formula; space group; system; method; result
InGaTe5; I-4; temperature: 300; r2SCAN; "κ_L along the highest-κ direction at 300 K (r2SCAN, BTE) 2.75 W/m-K; direction-averaged phonon thermal conductivity of the isotopically pure crystal at 300 K from the Boltzmann transport equation with r2SCAN 2.03 W/m-K; relative weight of four-phonon processes in the scattering of heat-conducting phonons at 300 K (r2SCAN Boltzmann transport) 10.1 %; MFP below which phonons contribute 50% of κ_lat at 300 K (r²SCAN, BTE) 52.3 nm; lattice contribution to the thermal conductivity along a at 300 K (Boltzmann transport, r2SCAN functional) 1.64 W/m-K; κ_lat,b (300 K, BTE, r2SCAN) 1.64 W/m-K"
Sb4TeSe5; P21; -; r2SCAN+rVV10; bulk modulus B 19 GPa
Gd2MnN2; I4/mmm; -; r2SCAN; formation enthalpy -1.41 eV/atom
FeB2O4; No. 82; -; r2SCAN+U; "site magnetic moment (max.) 3.44 μ_B; magnetic polarization J 0.00 T; energy of the lowest non-ferromagnetic order relative to the ferromagnetic state -14 meV per magnetic atom"